Simulation summary

A Ga atom (bonded to 4 O at 1.79 to 1.89 Å) in InGaZnO4 (amorphous, quench rate = 270 K/ps) (defect-free, quenched sample 7) was studied in DFT (r2SCAN) (remark: such values missed their lab check; a learned potential made the glass), where its gallium-71 quadrupolar coupling C_Q equals -20.1 MHz and its EFG asymmetry parameter η equals 0.44.